DFT results

We ran evGW@r2SCAN on Sc6TeO12 (space group R-3) (P = 8 GPa) and found that its onset energy of strong light absorption (abs. coeff. 10/μm) is 7.733 eV, its reflectance (589 nm) is 9.892 %, its index of refraction at 589 nm is 1.918, its imaginary part of the refractive index at 589 nm is 0.000, its index of refraction at 193 nm is 2.226 and its imaginary part of the refractive index at 193 nm is 0.000. We ran PBEsol on BiInCsH (space group P3m1) (+2% biaxial (0001) strain at constant perpendicular cell length) and found that its onset energy of strong light absorption (abs. coeff. 10/μm) is 1.361 eV, its reflectance (589 nm) is 37.82 %, its index of refraction at 589 nm is 3.626, its imaginary part of the refractive index at 589 nm is 1.388, its index of refraction at 193 nm is 0.672 and its imaginary part of the refractive index at 193 nm is 1.326. We ran r²SCAN on ScAlTa2O8 (space group P2) and found that its onset energy of strong light absorption (abs. coeff. 10/μm) is 4.787 eV, its reflectance (589 nm) is 14.31 %, its index of refraction at 589 nm is 2.217, its imaginary part of the refractive index at 589 nm is 0.000, its index of refraction at 193 nm is 2.337 and its imaginary part of the refractive index at 193 nm is 1.492. In experiments on unstrained ZrPbO3 (Pbam), the refractive index is 2.18 (at 589 nm, middle principal value). We ran PBEsol on ZrPbO3 (space group R-3c) (+3% shear deformation between [1-100] and [0001]) and found that its onset energy of strong light absorption (abs. coeff. 10/μm) is 3.364 eV, its reflectance (589 nm) is 22.88 %, its index of refraction at 589 nm is 2.833, its imaginary part of the refractive index at 589 nm is 0.000, its index of refraction at 193 nm is 2.413 and its imaginary part of the refractive index at 193 nm is 2.300.